First-principles data

Formula; Space group; System; Theory; Remark; Result
cadmium sulphide (CdS); P63mc, hexagonal; at the lattice parameters of CdSe; MACE-MPA-0 (machine-learned potential); -; lowest Γ-point phonon frequency excluding acoustic modes (imaginary reported as negative) 46.18 cm^-1
HfTiNi2Si4; Pm, monoclinic; -; MACE-MPA-0 (machine-learned potential); -; lowest Γ-point phonon frequency excluding acoustic modes (imaginary reported as negative) 55.75 cm^-1
MoSSe; P-3m1, trigonal; -4.5% biaxial strain parallel to (0001); GFN1-xTB (tight binding); doubtful: it relaxed to a cell whose proportions differ from the given one's by over 8%; lowest Γ-point phonon frequency excluding acoustic modes (imaginary reported as negative) 22.08 cm^-1
HfSTe; -; isolated sheet; GGA-PBE; -; lowest Γ-point phonon frequency excluding acoustic modes (imaginary reported as negative) 88.18 cm^-1
Th3Pb2; P4/mbm; -; GGA-PBEsol; -; lowest Γ-point phonon frequency excluding acoustic modes (imaginary reported as negative) 50.10 cm^-1
WMoO6; Amm2, orthorhombic; -1% biaxial strain parallel to (001); CHGNet 0.3.0 (machine-learned potential); -; lowest Γ-point phonon frequency excluding acoustic modes (imaginary reported as negative) 35.80 cm^-1
IrCoSi4; R-3m, rhombohedral; -; PET-OMat-S (machine-learned potential); -; lowest Γ-point phonon frequency excluding acoustic modes (imaginary reported as negative) 102.5 cm^-1
ScInN2; P3m1, trigonal; -0.75% biaxial strain parallel to (0001); GGA-PBEsol; -; "lowest Γ-point phonon frequency excluding acoustic modes (imaginary reported as negative) 117.8 cm^-1; mean clamped-ion dielectric constant 6.886"
TiSnPt2S8; C2/m, monoclinic; -; MACE-MPA-0 (machine-learned potential); -; lowest Γ-point phonon frequency excluding acoustic modes (imaginary reported as negative) -76.20 cm^-1
zinc-blende SiGe; F-43m, cubic; +1.8% [110]/[001] shear strain; GGA-PBE; -; lowest Γ-point phonon frequency excluding acoustic modes (imaginary reported as negative) 395.7 cm^-1
W3VSi8; P2/m, monoclinic; -; PET-OMAD-S (machine-learned potential); -; lowest Γ-point phonon frequency excluding acoustic modes (imaginary reported as negative) 135.5 cm^-1
Hg4S2SeTe; P3m1; -; Stillinger-Weber (force field); -; lowest Γ-point phonon frequency excluding acoustic modes (imaginary reported as negative) 30.71 cm^-1
Hf4Sn2CN; P-3m1, trigonal; -; PET-OMat-S (machine-learned potential); -; lowest Γ-point phonon frequency excluding acoustic modes (imaginary reported as negative) 52.64 cm^-1
cubic SZO; Pm-3m, cubic; -; GGA-PBEsol; -; "lowest Γ-point phonon frequency excluding acoustic modes (imaginary reported as negative) -79.63 cm^-1; mean clamped-ion dielectric constant 4.640; directionally averaged long-wavelength refractive index 2.154; refractive index difference ne − no 0.000"
hexagonal hafnium diboride; -; +1.6% biaxial strain parallel to (0001); GGA-PBEsol; -; lowest Γ-point phonon frequency excluding acoustic modes (imaginary reported as negative) 443.9 cm^-1
PTO (PbTiO3); P4mm, tetragonal; +1.2% biaxial strain parallel to (001); LDA; doubtful; lowest Γ-point phonon frequency excluding acoustic modes (imaginary reported as negative) 20.00 cm^-1
cubic magnesium germanide; -; -; PET-OMAD-S (machine-learned potential); -; lowest Γ-point phonon frequency excluding acoustic modes (imaginary reported as negative) 209.8 cm^-1
tantalum tetratelluride (TaTe4); P4/mcc, tetragonal; -; PET-OMAD-S (machine-learned potential); -; lowest Γ-point phonon frequency excluding acoustic modes (imaginary reported as negative) 66.31 cm^-1
YScN2; P4/mmm; +1.6% uniaxial strain along [110]; PET-MAD-S 1.6 (machine-learned potential); -; lowest Γ-point phonon frequency excluding acoustic modes (imaginary reported as negative) -69.97 cm^-1
cubic perovskite potassium bismuthate; Pm-3m, cubic; -; BLYP; -; lowest Γ-point phonon frequency excluding acoustic modes (imaginary reported as negative) -55.51 cm^-1
D019 Ti3Ga; P63/mmc, hexagonal; +0.75% uniaxial deformation along [11-20]; GGA-PBEsol; -; lowest Γ-point phonon frequency excluding acoustic modes (imaginary reported as negative) 131.4 cm^-1
NbVO5; Cm, monoclinic; -; GGA-PBEsol; -; "lowest Γ-point phonon frequency excluding acoustic modes (imaginary reported as negative) 80.70 cm^-1; mean clamped-ion dielectric constant 5.787; directionally averaged long-wavelength refractive index 2.406"
Mg3SeTe2; Imm2; +1.5% biaxial strain in the (010) plane; LDA; -; lowest Γ-point phonon frequency excluding acoustic modes (imaginary reported as negative) 51.42 cm^-1
RuCoNiSi6; Imm2, orthorhombic; -; PET-OMat-S (machine-learned potential); -; lowest Γ-point phonon frequency excluding acoustic modes (imaginary reported as negative) 116.3 cm^-1
3C-silicon carbide; F-43m, cubic; +2% uniaxial deformation along [001], cell otherwise fixed; GFN1-xTB (tight binding); -; lowest Γ-point phonon frequency excluding acoustic modes (imaginary reported as negative) 664.9 cm^-1
Au2ZnSiS4; I-42m, tetragonal; -; PET-MAD-S 1.6 (machine-learned potential); -; lowest Γ-point phonon frequency excluding acoustic modes (imaginary reported as negative) -70.36 cm^-1
Si2ZrO6; Immm, orthorhombic; -; GGA-PBEsol; -; "lowest Γ-point phonon frequency excluding acoustic modes (imaginary reported as negative) -359.5 cm^-1; mean clamped-ion dielectric constant 4.994; directionally averaged long-wavelength refractive index 2.235"
CoNi2Sn6; I4/mmm, tetragonal; -; PET-OMat-S (machine-learned potential); -; lowest Γ-point phonon frequency excluding acoustic modes (imaginary reported as negative) 52.60 cm^-1
LiCaSn; P63/mmc, hexagonal; -; PET-OMAD-S (machine-learned potential); -; lowest Γ-point phonon frequency excluding acoustic modes (imaginary reported as negative) 55.90 cm^-1
LiMgH2; P4/mmm, tetragonal; -; vdW-DF; -; lowest Γ-point phonon frequency excluding acoustic modes (imaginary reported as negative) -345.9 cm^-1
ZrSSe; -; sheet; GFN1-xTB (tight binding); -; lowest Γ-point phonon frequency excluding acoustic modes (imaginary reported as negative) 100.1 cm^-1
Ge3C; P-4m2, tetragonal; -; GGA-PBE; -; lowest Γ-point phonon frequency excluding acoustic modes (imaginary reported as negative) 97.95 cm^-1